First-principles data

## Mg5ZnO6 (space group P31m), +3% biaxial strain in (10-10), no Poisson relaxation
DFT (r2SCAN) results
avg. NN distance r_NN: 2.003 Å
distance from magnesium to the closest atom in its first coordination shell: 1.998 Å
distance from Mg to its farthest first-shell neighbor: 2.020 Å

## GaTe, 2D sheet, in-plane ε_xx = ε_yy = +3%
DFT (PBEsol) results
avg. NN distance r_NN: 2.571 Å
geometric thickness (center to center of the outermost atoms): 4.876 Å
distance from gallium to the closest atom in its first coordination shell: 2.443 Å
distance from Ga to its farthest first-shell neighbor: 2.699 Å

## Ba4SbNbS8 (space group C2/m), under uniaxial strain of -1.2% in the [010] direction
DFT (PBE) results
remark: doubtful: the k-mesh, or the interpolation on it, may be too coarse
avg. NN distance r_NN: 2.675 Å
distance from barium to the closest atom in its first coordination shell: 3.017 Å
distance from Ba to its farthest first-shell neighbor: 3.616 Å

## LaYV2O8 (space group I-4m2), under +1.12% shear between [110] and [001]
DFT (PBEsol) results
avg. NN distance r_NN: 1.822 Å
distance from oxygen to the closest atom in its first coordination shell: 1.709 Å
distance from O to its farthest first-shell neighbor: 1.717 Å

## Y3Ti3Al2C2 (space group P4mm), +4.5% biaxial strain in (100), no Poisson relaxation
DFT (PBE) results
avg. NN distance r_NN: 2.403 Å
distance from yttrium to the closest atom in its first coordination shell: 2.289 Å
distance from Y to its farthest first-shell neighbor: 2.376 Å

## rock-salt BaSe (space group Fm-3m), +1.5% biaxial strain in the (001) plane, other dimensions held
DFT (PBEsol) results
avg. NN distance r_NN: 3.289 Å
distance from selenium to the closest atom in its first coordination shell: 3.289 Å
distance from Se to its farthest first-shell neighbor: 3.339 Å

## MgGeO2 (space group P4mm), same cell size and shape as MgSnO2
rev-vdW-DF2 results
avg. NN distance r_NN: 2.023 Å
mean distance between the germanium site and the 4 closest atoms: 2.137 Å

## cubic BaTiO3, under uniaxial strain of +4.5% in the [001] direction, other dimensions fixed
DFT (PBEsol) results
avg. NN distance r_NN: 2.174 Å
distance from barium to the closest atom in its first coordination shell: 2.816 Å
distance from Ba to its farthest first-shell neighbor: 2.880 Å

## TaV2CN2 (space group P3m1), same cell size and shape as TaNb2CN2
DFT (PBE) results
avg. NN distance r_NN: 2.208 Å
mean distance between the vanadium site and the 6 closest atoms: 2.214 Å

## Ta5NbSb2 (space group P-4m2), +2% biaxial strain in the (001) plane, other dimensions held
DFT (r2SCAN) results
avg. NN distance r_NN: 2.738 Å
distance from antimony to the closest atom in its first coordination shell: 2.959 Å
distance from Sb to its farthest first-shell neighbor: 3.008 Å

## Hf3TiSSe7, sheet, +1% biaxial strain in its plane
DFT (PBEsol) results
avg. NN distance r_NN: 2.587 Å
geometric thickness (center to center of the outermost atoms): 3.216 Å
distance from hafnium to the closest atom in its first coordination shell: 2.524 Å
distance from Hf to its farthest first-shell neighbor: 2.681 Å

## Mg2CdZn5Se8 (space group R3m), same cell size and shape as Mg2CdZn5S8
DFT (PBE) results
avg. NN distance r_NN: 2.393 Å
mean distance between the selenium site and the 4 closest atoms: 2.414 Å

## Sn2Si3C2Ge3 (space group R3m), +2.4% biaxial strain in the (0001) plane, other dimensions held
DFT (PBEsol) results
avg. NN distance r_NN: 2.227 Å
distance from tin to the closest atom in its first coordination shell: 2.186 Å
distance from Sn to its farthest first-shell neighbor: 2.318 Å

## CdMn3Te4 (space group R3m), +2.4% biaxial strain in the (0001) plane, other dimensions held
DFT (PBE) results
avg. NN distance r_NN: 2.800 Å
distance from cadmium to the closest atom in its first coordination shell: 2.888 Å
distance from Cd to its farthest first-shell neighbor: 2.899 Å

## MnFeAs (space group P4/nmm), under uniaxial strain of +3% in the [110] direction, other dimensions fixed
DFT (PBE) results
avg. NN distance r_NN: 2.420 Å
distance from manganese to the closest atom in its first coordination shell: 2.513 Å
distance from Mn to its farthest first-shell neighbor: 2.750 Å

## BaNbMnSb2 (space group I-4m2), same cell size and shape as BaNbMnAs2
DFT (PBEsol) results
avg. NN distance r_NN: 2.770 Å
mean distance between the antimony site and the 4 closest atoms: 2.641 Å

## In3Ga3P5As (space group P3m1), under +1.5% shear between [1-100] and [0001]
DFT (PBE) results
avg. NN distance r_NN: 2.460 Å
distance from indium to the closest atom in its first coordination shell: 2.530 Å
distance from In to its farthest first-shell neighbor: 2.648 Å

## delafossite CuRhO2 (space group R-3m), +3% biaxial strain in the (0001) plane, other dimensions held
DFT (PBEsol) results
avg. NN distance r_NN: 1.906 Å
distance from rhodium to the closest atom in its first coordination shell: 2.070 Å
distance from Rh to its farthest first-shell neighbor: 2.070 Å

## RuNi2Si (space group Fm-3m), on the lattice of RuNi2Ge
DFT (PBE) results
avg. NN distance r_NN: 2.532 Å
mean distance between the silicon site and the 8 closest atoms: 2.532 Å

## BiSbS3, sheet
DFT (PBEsol) results
avg. NN distance r_NN: 2.724 Å
geometric thickness (center to center of the outermost atoms): 6.534 Å
lattice parameter a: 3.924 Å
mean first-shell distance ⟨R⟩ for the S site: 2.798 Å

## WNb (space group Cmmm), on the lattice of WMo
DFT (PBE) results
avg. NN distance r_NN: 2.746 Å
mean distance between the niobium site and the 8 closest atoms: 2.746 Å

## BaTi2Sb2S (space group P4/mmm), under uniaxial strain of +1.6% in the [001] direction, other dimensions fixed
DFT (PBEsol) results
avg. NN distance r_NN: 2.686 Å
distance from titanium to the closest atom in its first coordination shell: 2.337 Å
distance from Ti to its farthest first-shell neighbor: 2.337 Å

## RuZr2N3 (space group P-3m1), on the lattice of TiZr2N3
DFT (PBE) results
avg. NN distance r_NN: 2.217 Å
mean distance between the ruthenium site and the 6 closest atoms: 2.151 Å

## SnGe4SiN8 (space group Pm), -2.4% uniaxial strain along [100], other dimensions held
DFT (PBEsol) results
avg. NN distance r_NN: 1.814 Å
distance from germanium to the closest atom in its first coordination shell: 1.800 Å
distance from Ge to its farthest first-shell neighbor: 1.887 Å

## Sc2BiFeO6 (space group Cm), +2% biaxial strain in the (001) plane, other dimensions held
DFT (PBEsol) results
avg. NN distance r_NN: 1.948 Å
distance from scandium to the closest atom in its first coordination shell: 1.960 Å
distance from Sc to its farthest first-shell neighbor: 2.110 Å

## YYbAl2O6 (space group P-3m1), under +2.4% shear between [1-100] and [0001]
DFT (PBEsol) results
avg. NN distance r_NN: 1.924 Å
distance from yttrium to the closest atom in its first coordination shell: 2.225 Å
distance from Y to its farthest first-shell neighbor: 2.246 Å

## Cu2Ga2HfSnO8 (space group Imm2), same cell size and shape as Cu2In2HfSnO8
DFT (r2SCAN) results
avg. NN distance r_NN: 2.049 Å
mean distance between the gallium site and the 6 closest atoms: 2.092 Å

## Tl3SbTe3 (space group R3m), under +6.75% shear between [0001] and [11-20]
DFT (PBEsol) results
avg. NN distance r_NN: 3.003 Å

## Mg14SnSb (space group Amm2), +2.4% biaxial strain in the (001) plane, other dimensions held
DFT (PBEsol) results
avg. NN distance r_NN: 3.152 Å
distance from tin to the closest atom in its first coordination shell: 3.151 Å
distance from Sn to its farthest first-shell neighbor: 3.480 Å

## NbWTe4 (space group P-6m2), under uniaxial strain of +3.6% in the [1-100] direction, other dimensions fixed
rev-vdW-DF2 results
avg. NN distance r_NN: 2.777 Å
distance from niobium to the closest atom in its first coordination shell: 2.799 Å
distance from Nb to its farthest first-shell neighbor: 2.820 Å

## ZrCuPb2 (space group P4/nmm), same cell size and shape as ZrCuSn2
DFT (PBEsol) results
avg. NN distance r_NN: 2.797 Å
mean first-shell distance ⟨R⟩ for the Pb site: 2.905 Å

## K2Te (space group Fm-3m), +4.5% shear strain between [001] and [110]
DFT (LDA) results
avg. NN distance r_NN: 3.385 Å
distance from potassium to the closest atom in its first coordination shell: 3.385 Å
distance from K to its farthest first-shell neighbor: 3.459 Å